Relaxed structures from a DFT study of interstitial H in amorphous Sn-Zn oxide (Sn:Zn = 2:1)

They can include metastable forms and reference structures, such as a clean host or a free molecule. Learned potentials proposed many of the starting structures, and made any amorphous part.

A periodic cell (HO95Sn38Zn19, charge -1), relaxed in r2SCAN:
153
Lattice="12.5189 0 0 0 12.5189 0 0 0 12.5189" pbc="T T T"
O 0.557 5.827 0.017
O 8.281 2.884 0.124
Sn 4.715 12.044 0.233
O 5.964 10.518 0.319
O 11.176 4.052 0.382
O 3.179 0.908 0.497
O 8.109 0.258 0.595
O 11.179 0.134 0.662
O 1.452 8.72 0.768
Sn 11.438 2.077 0.937
Sn 7.774 10.708 0.973
O 3.225 6.744 1.114
Zn 4.802 2.185 1.22
Zn 9.759 8.038 1.513
O 7.756 8.477 1.454
Sn 3.545 8.823 1.482
Sn 1.672 12.333 1.482
O 3.408 10.921 1.592
O 8.309 5.373 1.685
Zn 12.175 5.213 1.796
O 5.63 5.776 1.822
O 11.046 9.373 1.763
Sn 8.153 1.822 1.914
O 0.662 1.604 1.964
O 5.427 0.197 2.051
Zn 10.998 11.354 2.144
O 10.018 2.268 2.332
O 6.477 2.814 2.297
Sn 0.342 8.977 2.435
O 0.484 11.055 2.359
O 8.971 10.982 2.485
O 1.291 4.383 2.612
Sn 7.119 6.968 2.618
O 3.839 2.954 2.728
O 12.389 7 2.747
O 5.177 8.541 2.704
Zn 2.447 5.927 2.954
O 2.356 8.563 3.132
Sn 5.389 4.238 3.176
O 2.566 0.526 3.301
Sn 1.91 2.58 3.274
Zn 9.286 5.119 3.34
O 9.195 7.188 3.313
O 11.117 4.793 3.507
O 7.83 0.819 3.631
Sn 4.324 12.136 3.553
O 7.073 5.214 3.881
O 3.958 5.35 4.082
O 10.681 12.005 4.274
Sn 8.629 11.397 4.379
O 7.001 7.771 4.537
O 0.268 9.308 4.514
Sn 12.047 6.168 4.615
O 6.673 10.704 4.59
Sn 5.465 9.049 4.675
O 0.338 1.737 4.768
O 4.038 10.578 4.785
O 1.467 6.513 4.958
O 5.164 0.592 5.105
O 2.22 3.447 5.148
O 5.662 3.421 5.121
Sn 2.014 8.451 5.087
Sn 6.916 1.632 5.243
Sn 8.95 7.73 5.27
O 9.418 9.73 5.284
O 3.926 7.919 5.482
O 8.979 5.635 5.624
Sn 11.685 0.351 5.745
O 10.969 7.507 5.674
Zn 11.363 9.618 5.751
O 8.273 0.094 5.928
O 8.271 3.095 5.879
Sn 3.84 4.49 5.92
Sn 7.129 4.875 5.902
O 11.856 4.71 6.138
Sn 0.533 3.103 6.224
O 5.425 5.811 6.338
Zn 5.419 11.456 6.265
Zn 10.018 4.106 6.457
O 0.612 11.965 6.84
O 5.891 8.805 6.883
O 1.968 9.286 6.862
O 11.437 2.012 6.98
O 6.445 1.69 7.187
O 10.562 11.806 7.178
O 8.742 7.747 7.309
O 3.79 3.083 7.36
Sn 4.471 7.31 7.369
Zn 2.352 11.173 7.393
O 3.128 5.683 7.488
Zn 4.505 1.353 7.596
Zn 10.785 7.724 7.749
O 4.062 11.906 7.71
Sn 8.576 11.885 7.745
O 11.855 9.425 7.752
O 6.624 11.427 7.773
O 7.207 4.626 7.928
O 1.198 3.577 7.984
O 0.085 6.927 7.995
Sn 7.779 2.733 8.209
O 9.639 3.573 8.334
Sn 7.288 8.695 8.43
O 9.002 1.113 8.564
Zn 0.181 5.167 8.587
Sn 1.193 8.513 8.597
O 8.76 10.113 8.622
Sn 12.039 11.324 8.562
O 3.336 8.254 8.823
Sn 2.939 4.085 8.97
O 5.772 7.142 8.984
Sn 10.86 2.09 9.136
O 1.399 10.568 9.179
O 5.199 1.129 9.405
O 12.239 0.667 9.464
Sn 5.543 11.696 9.48
Zn 6.51 5.393 9.574
O 4.833 4.312 9.661
H 9.517 4.49 9.693
O 5.878 9.673 9.712
O 11.668 3.89 9.771
O 1.565 5.038 10.148
O 8.111 7.826 10.085
O 7.184 2.738 10.153
O 10.994 10.951 10.235
O 3.011 2.47 10.279
O 9.29 5.131 10.426
Sn 10.009 7.135 10.369
O 7.507 12.084 10.358
O 0.919 8.157 10.523
Sn 4.627 8.23 10.461
Zn 9.104 10.697 10.462
Sn 5.039 2.626 10.743
O 4.063 11.56 10.892
O 10.041 1.589 10.97
O 3.615 6.464 11.029
Zn 2.216 10.57 11.018
Sn 8.051 1.28 11.302
Zn 1.999 1.276 11.356
Sn 0.198 4.202 11.424
Zn 11.749 12.31 11.376
O 6.792 5.336 11.527
O 3.348 9.081 11.8
O 0.409 2.304 11.932
Sn 1.889 7.21 11.954
Zn 7.578 8.143 11.964
O 1.225 12.001 11.957
O 5.776 1.262 12.093
O 5.688 7.684 12.098
O 8.765 9.822 12.065
Sn 8.593 4.872 12.338
O 9.484 6.862 12.328
O 4.604 3.76 12.438
Sn 4.956 5.754 12.439

A periodic cell (HO95Sn38Zn19, charge -1), relaxed in HSE06:
153
Lattice="12.5189 0 0 0 12.5189 0 0 0 12.5189" pbc="T T T"
O 8.294 2.903 0.122
Sn 4.715 12.049 0.246
O 5.987 10.552 0.328
O 11.266 4.021 0.413
O 3.186 0.903 0.513
O 8.105 0.289 0.601
O 11.186 0.157 0.664
O 1.453 8.704 0.781
Sn 11.485 2.078 0.976
Sn 7.782 10.747 0.974
O 3.233 6.759 1.119
Zn 4.806 2.205 1.205
Zn 9.736 8.064 1.506
O 7.738 8.475 1.463
Sn 3.52 8.831 1.488
O 3.397 10.916 1.546
Sn 1.696 12.317 1.488
O 8.307 5.387 1.675
Zn 12.217 5.214 1.795
O 5.638 5.777 1.823
O 11.054 9.37 1.775
Sn 8.167 1.84 1.917
O 0.696 1.59 1.984
O 5.423 0.184 2.062
Zn 11.01 11.354 2.131
O 10.026 2.276 2.321
O 6.492 2.833 2.268
O 0.494 11.051 2.35
Sn 0.344 8.978 2.443
O 8.965 11.008 2.485
O 1.319 4.356 2.612
Sn 7.133 6.958 2.617
O 3.862 2.95 2.737
O 5.147 8.568 2.692
O 12.413 7.004 2.75
Zn 2.462 5.898 2.958
O 2.348 8.612 3.144
Sn 5.409 4.234 3.178
O 2.59 0.522 3.307
Sn 1.942 2.57 3.281
Zn 9.295 5.132 3.329
O 9.182 7.189 3.321
O 11.126 4.821 3.5
O 7.841 0.85 3.638
Sn 4.351 12.171 3.582
O 7.079 5.212 3.88
O 3.971 5.324 4.088
O 10.674 12.012 4.311
Sn 8.634 11.391 4.383
O 6.989 7.776 4.515
O 0.263 9.289 4.514
Sn 12.042 6.183 4.609
Sn 5.463 9.058 4.646
O 6.691 10.691 4.59
O 0.345 1.716 4.793
O 4.07 10.601 4.775
O 1.457 6.518 4.952
O 5.196 0.599 5.124
O 2.22 3.436 5.143
O 5.68 3.415 5.112
Sn 2.005 8.442 5.087
Sn 6.942 1.633 5.259
Sn 8.933 7.73 5.272
O 9.417 9.717 5.256
O 3.925 7.944 5.477
O 8.954 5.649 5.642
O 10.951 7.495 5.668
Zn 11.355 9.606 5.747
Sn 11.678 0.356 5.773
O 8.26 0.075 5.926
O 8.276 3.103 5.87
Sn 3.85 4.472 5.918
Sn 7.127 4.863 5.898
O 11.852 4.702 6.106
Sn 0.523 3.108 6.206
O 5.43 5.801 6.328
Zn 5.417 11.437 6.28
Zn 10.012 4.119 6.468
O 5.891 8.801 6.879
O 1.952 9.271 6.858
O 0.587 11.953 6.854
O 11.438 2.016 6.984
O 6.464 1.712 7.19
O 10.548 11.813 7.199
O 3.784 3.062 7.34
Sn 4.472 7.304 7.348
O 8.727 7.779 7.301
Zn 2.34 11.165 7.403
O 3.152 5.661 7.469
Zn 4.525 1.339 7.598
O 4.055 11.899 7.717
Sn 8.566 11.896 7.748
Zn 10.783 7.726 7.753
O 11.849 9.425 7.754
O 6.619 11.455 7.792
O 7.204 4.615 7.92
O 1.2 3.581 7.95
O 0.084 6.925 8.009
Sn 7.781 2.74 8.225
O 9.636 3.57 8.347
Sn 7.271 8.704 8.426
O 8.992 1.12 8.545
Zn 0.2 5.162 8.607
Sn 1.187 8.507 8.597
O 8.723 10.132 8.628
Sn 12.025 11.315 8.566
O 3.327 8.226 8.803
Sn 2.937 4.047 8.947
O 5.753 7.147 8.968
Sn 10.851 2.089 9.136
O 1.383 10.552 9.181
O 12.215 0.661 9.45
O 5.209 1.122 9.412
Zn 6.458 5.39 9.547
Sn 5.551 11.699 9.498
O 4.817 4.282 9.637
H 9.507 4.478 9.722
O 5.849 9.67 9.696
O 11.677 3.869 9.788
O 1.582 4.979 10.136
O 8.087 7.844 10.08
O 7.176 2.732 10.158
O 10.998 10.955 10.241
O 3.023 2.447 10.262
Sn 9.964 7.125 10.366
Sn 4.606 8.219 10.442
O 7.503 12.099 10.38
O 9.287 5.117 10.451
O 0.922 8.124 10.51
Zn 9.106 10.699 10.466
Sn 5.032 2.622 10.739
O 10.016 1.579 10.94
O 4.084 11.562 10.909
O 3.603 6.464 11.042
Zn 2.227 10.579 11.017
Sn 8.05 1.295 11.306
Zn 2.019 1.272 11.373
Sn 0.225 4.172 11.427
Zn 11.761 12.325 11.375
O 6.748 5.335 11.511
O 3.334 9.063 11.786
O 0.43 2.284 11.94
Sn 1.893 7.221 11.954
Zn 7.551 8.179 11.967
O 1.238 11.996 11.975
O 5.758 1.272 12.097
O 5.672 7.681 12.067
O 8.759 9.841 12.085
Sn 8.518 4.89 12.327
O 9.446 6.863 12.311
O 4.597 3.778 12.419
O 0.6 5.807 12.51
Sn 4.934 5.771 12.451

A periodic cell (O95Sn38Zn19), relaxed in r2SCAN:
152
Lattice="12.5189 0 0 0 12.5189 0 0 0 12.5189" pbc="T T T"
O 0.476 5.815 0.063
O 8.223 2.806 0.202
Sn 4.748 12.044 0.272
O 5.956 10.486 0.363
O 3.199 0.906 0.535
O 11.198 3.949 0.522
O 11.113 0.074 0.67
O 8.065 0.208 0.652
O 1.463 8.587 0.66
O 3.229 6.676 1.011
Sn 7.78 10.659 0.973
Sn 11.435 1.988 1.066
Zn 4.779 2.187 1.257
O 7.755 8.46 1.409
Sn 3.562 8.788 1.387
Zn 9.718 7.956 1.458
O 3.391 10.873 1.484
Sn 1.712 12.276 1.5
O 8.295 5.412 1.664
O 5.594 5.738 1.8
Zn 12.172 5.141 1.874
Sn 8.113 1.783 1.963
O 11.071 9.15 1.975
Zn 11.011 11.177 1.992
O 5.426 0.186 2.095
O 0.628 1.456 2.073
O 0.474 10.937 2.212
O 9.983 2.184 2.434
O 6.455 2.805 2.381
Sn 0.47 8.872 2.378
O 1.295 4.21 2.498
O 9.016 10.934 2.481
Sn 7.029 6.994 2.588
O 5.183 8.492 2.642
Zn 2.388 5.818 2.721
O 3.828 2.881 2.815
O 0.407 6.831 2.894
O 2.441 8.632 3.116
Sn 5.32 4.245 3.208
Sn 1.889 2.492 3.338
O 9.112 7.199 3.284
O 2.579 0.445 3.352
Zn 9.209 5.146 3.374
O 11.08 4.996 3.521
O 7.755 0.761 3.646
Sn 4.387 12.17 3.644
O 6.994 5.257 3.87
O 3.827 5.374 4.049
Sn 8.524 11.437 4.331
O 0.314 9.336 4.416
O 10.771 11.816 4.402
O 6.929 7.804 4.509
O 6.562 10.765 4.504
Sn 5.397 9.063 4.619
Sn 12.07 6.252 4.723
O 0.371 1.734 4.824
O 3.989 10.584 4.804
Zn 11.138 9.827 4.973
Sn 2.022 8.526 5.101
O 5.179 0.622 5.211
O 5.572 3.457 5.161
O 2.123 3.553 5.152
Sn 8.863 7.732 5.218
O 9.233 9.754 5.218
Sn 6.926 1.672 5.276
O 3.91 7.912 5.457
O 8.261 3.162 5.63
O 8.915 5.68 5.607
O 1.252 6.759 5.601
O 10.904 7.662 5.601
Sn 11.752 0.323 5.813
O 8.313 0.109 5.929
Sn 3.768 4.542 5.936
Sn 7.081 4.863 5.884
O 11.781 4.737 6.138
Sn 0.492 3.156 6.275
O 5.398 5.833 6.319
Zn 5.453 11.408 6.31
Zn 9.945 4.154 6.403
O 5.856 8.886 6.86
O 2.076 9.43 6.86
O 0.666 11.966 6.92
O 11.534 1.949 7.044
O 6.512 1.791 7.224
O 8.665 7.831 7.235
O 10.627 11.747 7.233
Sn 4.499 7.349 7.347
O 3.646 3.097 7.365
Zn 2.43 11.329 7.372
Zn 4.557 1.444 7.599
O 3.16 5.75 7.558
Zn 10.625 8.091 7.604
O 4.151 11.949 7.734
Sn 8.646 11.873 7.732
O 6.697 11.408 7.79
O 7.23 4.634 7.913
O 1.111 3.876 7.982
O 12.059 9.293 8.019
O 9.69 3.477 8.185
Sn 7.821 2.774 8.34
Sn 7.283 8.76 8.391
O 8.984 1.074 8.624
Sn 1.413 8.757 8.65
O 8.832 10.097 8.628
Sn 12.091 11.31 8.627
Zn 12.398 5.161 8.754
O 11.109 6.603 8.838
O 3.443 8.362 8.819
Sn 2.874 4.148 9.011
O 5.822 7.175 8.954
Sn 10.813 2.062 9.193
O 1.522 10.693 9.273
O 5.205 1.153 9.408
O 12.233 0.665 9.508
Zn 6.443 5.375 9.534
Sn 5.596 11.726 9.491
O 4.805 4.28 9.639
O 5.962 9.685 9.741
O 11.663 3.749 9.916
O 8.23 7.776 9.984
O 7.158 2.716 10.231
O 2.965 2.489 10.283
O 1.499 5.056 10.27
Sn 9.793 6.6 10.284
O 0.9 7.842 10.286
O 11.05 10.925 10.289
O 7.494 12.042 10.418
O 9.213 4.757 10.543
Sn 4.698 8.246 10.467
Zn 9.161 10.69 10.473
Sn 5 2.616 10.763
O 3.666 6.459 10.944
O 4.141 11.583 10.911
O 10.005 1.501 11.014
Zn 2.347 10.687 11.093
Sn 8.022 1.232 11.36
Zn 2.011 1.281 11.398
Zn 11.75 12.368 11.386
O 6.721 5.312 11.497
Sn 0.174 4.108 11.558
O 3.354 9.066 11.736
Sn 1.871 7.056 11.83
Zn 7.657 8.12 11.901
O 1.24 12.015 11.985
O 5.77 1.261 12.122
O 0.415 2.219 12.053
O 5.739 7.677 12.09
O 8.799 9.803 12.065
O 9.53 6.853 12.255
Sn 8.474 4.765 12.364
Sn 4.934 5.735 12.419
O 4.557 3.741 12.452
